Calculated properties

At the r2SCAN meta-GGA level, interstitial H near the interface of Al2O3 on In-terminated InAs(001) (1.0 Å into the InAs from interface 2, the lower cation-terminated (001) face of InAs against Al2O3, bonded to 1 O at charge +1, bonded to 1 In at charge -1, Fermi level at the VBM of InAs, against H2 molecules) (remark: one site in one model; not converged with the cell's size; its depth differs with its charge; not checked against measurements) shows a defect formation energy in charge state -1 of 1.22 eV. According to DD-r²SCAN, an O self-interstitial (O<sub>i</sub>) in β-gallium oxide (total magnetic moment 1 μB for q = -1 and 0 μB for q = -2, metastable configuration at q = -2) (remark: one charge is never the lowest (negative U); one vibration describes it poorly; such values missed their lab check) has a Huang–Rhys factor on the q = -1 potential energy surface, starting from the q = -2 structure of 100, an effective vibrational quantum ħΩ at charge -1 along the generalized coordinate Q between charge states -1 and -2 of 20 meV, a Huang–Rhys factor on the q = -2 potential energy surface, starting from the q = -1 structure of 66 and an effective vibrational quantum ħΩ at charge -2 along the generalized coordinate Q between charge states -1 and -2 of 34 meV. According to RPBE-D3//r²SCAN+rVV10, O3 adsorbed on InP(100)-(2×2), ending in P dimers with one H each (coverage 0.72 per nm², reacted: split into O (on In and P) and 2 × O (on P), 2 O-O bonds opened) (remark: not checked against measurements; other products may be lower) has an adsorption energy of the reacted state relative to the gas-phase molecule (negative if exothermic) of -8.58 eV. According to r²SCAN on r²SCAN+rVV10 geometries, a C atom (bonded to 3 H and Si) of intact adsorbed SiMeCl3 on bare Mo(110) (coverage 0.89 per nm²) (remark: at best metastable, as a reacted form is lower) has a Bader charge on C in the ground state of -0.83 e, a Bader charge of C with the core hole (hole charge included) of -1.51 e and a change in adsorbate Bader electron population from the ground state to the core-hole state (overestimates electron transfer) of 0.47. At the r²SCAN on HSE06 geometries level, a N–Ti defect pair (NO–TiMg) in B1 magnesium oxide (charge -1, spin 1, about C2 symmetry, nucleus: N with 5 Mg at 2.05 to 2.07 Å and 1 Ti at 2.08 Å, part of the defect, 2.08 Å from the atom with the most spin) (remark: in a test radical the isotropic part was over 25% off the all-electron value) shows an isotropic part of the nitrogen-14 hyperfine tensor of -0.98 MHz and a ¹⁴N anisotropic hyperfine constant b (A∥ = a + 2b) of 0.94 MHz. According to TASK, interstitial O near the interface of Al2O3 on cation-terminated In0.5Ga0.5As(001) (9.0 Å into the In0.5Ga0.5As from interface 2, the lower cation-terminated (001) face of In0.5Ga0.5As against Al2O3, bonded to 1 As + 1 Ga at charge 0, bonded to 2 Ga + 2 In at charge -2) (remark: one site in one model; shallow levels aren't counted) has a defect charge q stable over the whole In<sub>0.5</sub>Ga<sub>0.5</sub>As bandgap of 0.00 e. According to r²SCAN + T-matrix and Boltzmann transport, an I substitutional on C (IC) in 3C-silicon carbide (defects of charge +1 at 1 × 10²⁰ cm⁻³, no scattering by free electrons or holes) (remark: this method missed its lab check on dopants that give free carriers; the defect's scattering is probably a little low; may not be converged in the phonon mesh) has a reduction in lattice thermal conductivity at 300 K of 64 % and an additional thermal resistivity at 300 K of 3.6 m K/kW. At the r²SCAN-D4/SMD//B3LYP-D4 level, Zn-Te bond oxidation in an aqueous medium with Br<sub>2</sub> as the oxidizing agent (ZnTe represented by a Zn(OH)(H<sub>2</sub>O)<sub>2</sub>-TeH cluster) (reactants plus 3 explicit H2O, etchant conc. 1 M, multistep oxidative route) (remark: this method missed its lab check; a structure keeps a stray imaginary mode; includes the metal's uptake of water; the metal may hold too few waters) shows a Gibbs energy ΔG of the post-reactive complex relative to the reactants at infinite separation (25 °C) of -202.5 kJ mol⁻¹. According to harmonic transition-state theory on optB88-vdW//rev-vdW-DF2, splitting of Hf(NH<sub>2</sub>)(HF)F<sub>3</sub>* into Hf(NH<sub>2</sub>)F<sub>3</sub>* + HF* on the mixed hafnium/nitrogen-terminated HfN(100) surface (remark: the same calculation in rev-vdW-DF2 missed its lab check on barriers; freeing the products takes more than this barrier; a reactant or product has no intact minimum) has a log10 of the forward rate constant in s⁻¹ at 200 °C of 9.9, a log10 of the forward rate constant in s⁻¹ at 300 °C of 10.4 and a log10 of the forward rate constant in s⁻¹ at 400 °C of 10.8. According to rev-vdW-DF2, H<sub>2</sub>O on Me-amd-precovered Ir(111) (2.5 Me-amd/nm²) (1.61 nm² cell, Me-amd: N,N'-dimethylacetamidinate) (remark: this method missed its lab check on clean surfaces; the clean surface's cell may differ in width; it binds differently on the clean surface) has an E<sub>ads</sub> − E<sub>ads</sub>(clean surface), positive if weaker of -0.04 eV. According to TASK on r²SCAN+rVV10 geometries, F-substituted 2H-MoSe<sub>2</sub> (P63/mmc, 6.25% of the Se sublattice, 2.0×10²¹ dopants/cm³) (bulk van der Waals crystal, ordered neutral dopants, lattice fixed at undoped-host r2SCAN+rVV10 values, m (Cs) site, without spin-orbit coupling) (remark: not checked against measurements; another form is close in energy, and other methods may prefer it) has a theoretical mean energy of the lowest majority-channel dopant-induced gap band relative to the valence-band maximum of 0.30 eV, a theoretical bottom of the lowest majority-spin impurity band in the gap, above the valence band edge of 0.18 eV, a theoretical lowest majority-spin in-gap IB top above the VBM of 0.48 eV, a filling fraction of the lowest in-gap impurity band in the majority spin channel of 100 %, a F-projected weight of the lowest spin-majority gap impurity band of 6 % and a localisation on the atoms neighbouring F of the lowest majority-spin in-gap impurity band of 76 %. According to DFT (PBEsol), 1L AgLaP2Se6 (CuInP2S6 prototype) (antipolar form, alternate rows of cells reversed, at the polar phase's lattice) (remark: not checked against measurements) has a relative energy (polar phase taken as zero) of 26.3 meV per 10-atom cell. At the optB88-vdW on rev-vdW-DF2 geometries level, an ordered monolayer of the amine C8H19N (R-NH2 → RNH2*, R = octyl) on bare WC(0001), ending in W (3.9 molecules per nm², 2 per cell) (remark: not checked against measurements; noisy by about 0.05 eV) shows a work function of the bare surface of 5.10 eV. At the ωB97M-V/C-PCM//B3LYP-D4 level, the oxidative reaction of H<sub>2</sub>O<sub>2</sub> with the Ge–H bond of Ge(SiH<sub>3</sub>)<sub>2</sub>(OH)–H (a molecular model of SiGe) in aqueous medium (3 extra explicit H2O, [etchant] = 1 M, one-step oxidation, not the lowest path found) (remark: this method missed its lab check; probably too high, as this functional overestimates saddles with a long O-O bond; ωB97M-V's barriers for Ge and SiGe are far above those from measured etch rates) shows an effective activation Gibbs energy at 25 °C (maximum rise above the lowest preceding minimum, reactants included) of 155.7 kJ mol⁻¹. According to r²SCAN+rVV10//rev-vdW-DF2, the reaction SiH2I2* → SiHI2* + H* on Co/Si-terminated CoSi(100) precovered with 1.9 (Cp) per nm² (1.56 nm² cell) (remark: the same calculation in rev-vdW-DF2 missed its lab check on clean surfaces' barriers; the slab's lower magnetic state isn't used) has a reverse E<sub>a</sub> relative to isolated adsorbed products of 0.57 eV and a transition-state level on the energy profile, with the gas-phase reactant as zero of -2.28 eV. According to r²SCAN+rVV10, a near-interfacial O vacancy in the am-Al<sub>2</sub>O<sub>3</sub>/SnO(001) heterostructure (2.7 Å into the SnO from interface 1, total charge +2, reaction: H in the O vacancy + H on a nearby anion → the vacancy + H2) (remark: one path at one site in one model; not checked against measurements) has a reaction energy, ΔE of 1.06 eV. At the HSE06 hybrid DFT level, Y on Zr's site next to a vacancy of O in monoclinic ZrO2 [P21/c] (in its lowest form at each charge) (remark: not checked against measurements) shows a relaxation volume for q = -1, E<sub>F</sub> at the VBM of 4.2 Å3, a relaxation volume in charge state -1 with the Fermi level at the conduction band minimum of 4.8 Å3, a strain derivative of the defect formation energy, dE_f/dε, for biaxial tension in the (001) plane, q = -1, E<sub>F</sub> at the VBM of -93 meV/% and a formation energy change per unit tensile strain under [100] uniaxial stress, q = -1, E<sub>F</sub> at the valence band maximum of -53 meV/%. At the DFT (PBEsol) level, a lone Fe adatom on stepped Rh(111) at the B step (triangular microfacet) shows an adsorption energy difference between the foot of the step and the terrace (step minus terrace, negative if the step is favored) of -0.802 eV. According to HSE06 hybrid DFT, Be on Al's site next to C on N's site in wurtzite AlN [P63mc] (charge -1, spin 1/2, about C3v symmetry, nucleus: Al with 4 N at 1.89 to 1.90 Å, 4.79 Å from the atom with the most spin, mean of 3 alike) has a quadrupole coupling constant C<sub>Q</sub>(²⁷Al) of 0.96 MHz, an asymmetry of the EFG tensor of 0.84, a net spin within the atom's Voronoi cell of 0.004 electrons, an atomic s spin population ρ<sub>s</sub> (PAW sphere) of 0.001 electrons, a spin-up minus spin-down p occupation in the atom's PAW sphere of 0.002 electrons and a N<sub>d</sub>↑ − N<sub>d</sub>↓ in the atom's PAW sphere of 0.001 electrons. At the r²SCAN molecular dynamics level, one impact of a neutral 25 eV Ar atom on α-quartz SiO<sub>2</sub>(0001) with 9.7 geminal silanols per nm², F-substituted at 6.3 OH sites per nm² (incident along the normal, aimed at a point 0.1 Å from the highest Si atom, on a line that passes 1.10 Å from F 0.1 Å above the top and 1.50 Å from O 0.4 Å below the top, slab at 0 K) (remark: the total energy wasn't well conserved; one trajectory, not a mean) shows a kinetic energy of the remaining atoms at the end of the simulation (542 fs) of 3.78 eV, a net potential energy gained by the end of the 542 fs simulation of 4.43 eV and an accumulated damping loss E<sub>damp</sub> to the surrounding solid at the last time step (t = 542 fs) of 16.96 eV. According to LAK on r²SCAN geometries, AlSb (F-43m) with Ge on 1.56% of the Al sites (2.7×10²⁰ cm⁻³) (periodic array of neutral dopants, at the undoped r2SCAN+rVV10 lattice, no spin-orbit coupling) (remark: not checked against measurements) has a theoretical average majority-spin in-gap impurity band energy relative to the VBM of 1.14 eV, a theoretical lowest energy of the dopant-induced majority-spin band in the gap, referenced to the top of the valence band of 0.85 eV, a theoretical upper edge of the majority-spin impurity band in the gap, measured from the valence band maximum of 1.22 eV, a proportion of majority-spin in-gap impurity band states occupied by electrons of 96 %, a projection of the spin-up (majority) in-gap impurity band onto the Ge atom of 21 % and a proportion of the impurity-induced majority-spin gap states on the germanium atom's nearest neighbours of 51 %. At the RPBE//r²SCAN+rVV10 level, the reaction HF(g) → HF(surface, split or whole) on clean adatom/rest-atom reconstructed Si(111)-(2×2) after uptake of 2.0 HF/nm² (surface unit cell of 1.53 nm²) (remark: r2SCAN+rVV10 missed its lab check on metals; a rebuilt layer, which a real surface needn't reach) shows a cumulative average reaction energy up to this coverage, starting from zero of -2.72 eV and a coverage-averaged reaction energy, 0.7 nm⁻² → this coverage of -2.77 eV. According to PBEsol on r²SCAN geometries, Bi on Si's site in TiSi2 [Cmcm] (the lowest of the inequivalent sites) (remark: not checked against measurements) has a heat of solution of bismuth (references: bulk Bi and bulk Si) of 3.01 eV. At the HSE06 on r²SCAN geometries level, InGaZnO4 (R3m) with Sb on 25% of the Ga sites (3.1×10²¹ cm⁻³) (crystal with Ga and Zn in separate layers, periodic array of neutral dopants, at the undoped r2SCAN lattice, site symmetry m, no spin-orbit coupling) (remark: not checked against measurements; other states lie between the host-like edges) shows a theoretical energy gap change due to doping, between the band edges of host character of 0.924 eV and a theoretical bandgap from the top of the filled bands to the bottom of the empty bands in the doped cell, on the sampled k-mesh of 3.272 eV. At the r²SCAN ΔSCF on r²SCAN+rVV10 geometries level, a C atom (in C5H5Mg; bonded to H and 2 C, and to Si of the surface; one of 2 alike) of reacted MgCp2 (split into C5H5Mg (on N and Si) and C5H5 (on Si)) on bare (0001) β-Si<sub>3</sub>N<sub>4</sub> (surface coverage 0.67 nm⁻²) (remark: its lab check passed, but had no case like this; the surface is metastable, as it has a lower form; other products may be lower) shows a binding energy E<sub>b</sub> of the carbon 1s level with respect to the vacuum level of the surface without adsorbates (calibrated to one measured line) of 290.12 eV. According to DD-PBE0 on HSE06 geometries, interstitial Ta (Ta<sub>i</sub>) in sapphire (alumina) (charge +2, spin 1/2, about Ci symmetry, nucleus: Al with 6 O at 1.80 to 2.00 Å, 2.91 Å from the atom with the most spin, mean of 2 alike) (remark: this charge is never the stable one) has a net spin within the atom's Voronoi cell of 0.003 electrons. At the r²SCAN+rVV10 level, a polar tetragonal (P4mm) PbTiO<sub>3</sub>(001) slab between the (001) faces of two short-circuited platinum electrodes (17 cation planes thick, ending in PbO, fcc Pt strained to fit the film, abrupt single-domain model, with Ba in place of all the outermost cations at its top interface, polarized away from the top interface, at the interface that the polarization points away from) (remark: not checked against measurements) shows an O(film)–Pt(electrode) contacts per unit interface area of 6.6 per nm², a minimum distance between O in the film and Pt in the electrode of 1.97 Å, an average O(film)–Pt(electrode) contact distance of 1.97 Å, a Ba(film)–Pt(electrode) contacts per unit interface area of 33.2 per nm², a minimum distance between Ba in the film and Pt in the electrode of 3.10 Å and an average Ba(film)–Pt(electrode) contact distance of 3.71 Å. According to rev-vdW-DF2, SiH<sub>3</sub>N(CH<sub>3</sub>)<sub>2</sub> adsorbed on Si-terminated IrSi(011) (axes b < a < c) precovered with 5.1 F per nm² (1.57 nm² surface supercell) (remark: this method missed its lab check on clean surfaces; it may split as it lands) has an energy of adsorption (negative = exothermic) of -1.16 eV. According to HSE06 on r²SCAN geometries, an O atom (bonded to 1 Ga and 2 Zn; 2.66 Å from the defect) at an O vacancy with one H 3.5 Å away (charge -1; as H on metal; the missing O was bonded to 2 Ga and 1 Zn; the metals nearest to the vacant site are Ga at 1.3 Å, Ga at 1.8 Å, Zn at 2.1 Å, Ga at 3.2 Å and Ga at 3.5 Å) in a-Ga-Zn-O (cation ratio Ga:Zn = 2:1) (remark: such values missed their lab check; a learned potential made the glass; metals trap two of the electrons) has a C_Q (e²qQ/h) of ¹⁷O of -5.54 MHz. According to r2SCAN meta-GGA, an O atom (bonded to 1 In and 2 Zn; 2.90 Å from the defect) at an O vacancy with one H 2.4 Å away (charge -1; as H on metal; the missing O was bonded to 1 In and 2 Zn; the metals nearest to the vacant site are Zn at 1.5 Å, Zn at 1.6 Å, In at 2.4 Å, Zn at 2.8 Å and Zn at 2.9 Å) in amorphous 5:1:6 indium-gallium-zinc oxide (remark: such values missed their lab check; a learned potential made the glass; it may ionize in a larger cell; metals trap two of the electrons, and in HSE06 such forms are almost never as stable as charge +1) has a C_Q (e²qQ/h) of ¹⁷O of 3.96 MHz and an asymmetry η<sub>Q</sub> of the quadrupole coupling tensor of 0.46. According to r²SCAN+rVV10, a surface Cu atom (bonded to 8 Cu, and to Hf of the adsorbate; 0.3 Å below the adsorbate-free surface's top heavy atom) beside intact adsorbed HfCl4 on bare Cu(100) (coverage 0.99 per nm²) has a min. Cu-Cu bond distance of 2.36 Å, a largest bonded Cu–Cu distance of 2.51 Å and a copper–hafnium bond distance to the adsorbate of 2.42 Å. According to LAK on r²SCAN geometries, an In atom (bonded to 5 O; 3.74 Å from the defect) at interstitial H (charge -1; as H on metal; nearest metals Zn at 1.9 Å, In at 2.0 Å, Zn at 2.1 Å, Zn at 2.8 Å and In at 3.3 Å) in a-In-Zn-O (cation ratio In:Zn = 2:1) (remark: such values missed their lab check, which had only other elements; a learned potential made the glass; usually not the lowest form at this charge) has an indium-115 quadrupolar coupling C_Q of 283 MHz.